First-principles data

When LiICl2 (space group P63/mmc) is calculated with DFT-HSE06, the D_calc is 3.085 g/cm^3, the mean NN distance is 2.582 Å, the lattice parameter a is 4.090 Å, the unit cell dimension c is 15.22 Å and the mean distance d_avg of the 6 nearest atoms from the Li site is 2.673 Å.

When CaPbSn2O6 (space group Fm-3m) is calculated with DFT-r2SCAN, the D_calc is 7.239 g/cm^3, the mean NN distance is 2.195 Å, the lattice parameter a is 8.107 Å and the closest interatomic contact involving lead is 2.866 Å.

When InCuO2 (space group C2) is calculated with DFT-PBEsol, the D_calc is 6.682 g/cm^3, the mean NN distance is 2.008 Å, the lattice parameter a is 6.557 Å, the b lattice parameter is 10.09 Å, the unit cell dimension c is 3.855 Å and the lattice parameter β (conventional cell) is 124.9 deg.

We ran DFT-r2SCAN on BaAu2Si (space group P63/mmc) and found that its D_calc is 9.402 g/cm^3, its mean NN distance is 2.837 Å, its lattice parameter a is 4.446 Å, its unit cell dimension c is 11.54 Å and its mean distance d_avg of the 6 nearest atoms from the Au site is 2.757 Å.

We ran DFT-PBEsol on PdCoSr6Ba4 (space group Pmmm) and found that its D_calc is 3.690 g/cm^3, its mean NN distance is 3.380 Å, its lattice parameter a is 4.378 Å, its b lattice parameter is 5.865 Å, its unit cell dimension c is 21.74 Å and its mean distance d_avg of the 6 nearest atoms from the Co site is 2.928 Å.

We ran DFT-PBEsol on NiLiBaF6 (space group C2) and found that its D_calc is 4.133 g/cm^3, its mean NN distance is 1.948 Å, its lattice parameter a is 5.280 Å, its b lattice parameter is 8.774 Å, its unit cell dimension c is 5.498 Å and its lattice parameter β (conventional cell) is 91.29 deg.

When Ir3AgNi (space group Cm) is calculated with DFT-PBEsol, the D_calc is 17.80 g/cm^3, the mean NN distance is 2.614 Å, the lattice parameter a is 8.956 Å, the b lattice parameter is 2.713 Å, the unit cell dimension c is 6.610 Å and the lattice parameter β (conventional cell) is 120.3 deg.

When Hf (P63/mmc) is measured, the density is 13.3 g/cm³ (hcp, 298 K) and a = 3.2, c = 5.06 Å (hexagonal). When hcp Hf (space group P63/mmc) is calculated with DFT-r2SCAN, the D_calc is 13.34 g/cm^3, the mean NN distance is 3.118 Å, the lattice parameter a is 3.194 Å, the unit cell dimension c is 5.027 Å and the closest interatomic contact involving hafnium is 3.118 Å.

When Fe3Se4 (monoclinic, pseudo NiAs type, C2/m) is measured, the density is 6.52 g/cm³ (powder, 293 K, X-ray density from cell, neutron diffraction). When Fe3Se4 (space group Fd-3m) is calculated with DFT-r2SCAN (remark: not the ground state), the D_calc is 5.661 g/cm^3, the lattice parameter a is 10.43 Å and the average distance from the Fe site to its first coordination shell is 2.497 Å.

We ran DFT-PBEsol on ZrAg8 (space group I4/mmm) and found that its D_calc is 10.21 g/cm^3, its mean NN distance is 2.878 Å, its lattice parameter a is 8.772 Å, its unit cell dimension c is 4.034 Å and its mean distance d_avg of the 12 nearest atoms from the Zr site is 2.909 Å.

When WPd5Te (space group P4/mmm) is calculated with DFT-r2SCAN, the D_calc is 11.53 g/cm^3, the mean NN distance is 2.753 Å, the lattice parameter a is 3.906 Å, the unit cell dimension c is 7.964 Å and the mean distance d_avg of the 12 nearest atoms from the W site is 2.746 Å.

When Sn4AgNi2 (space group R-3m) is calculated with DFT-r2SCAN, the D_calc is 8.359 g/cm^3, the mean NN distance is 2.637 Å, the lattice parameter a is 4.243 Å and the mean distance d_avg of the 8 nearest atoms from the Ag site is 2.850 Å.